Computed values

Within r2SCAN, BiAlO₃ (#160) (with the lattice vectors of BiScO₃) is found to have a computed smallest direct gap of 4.053 eV.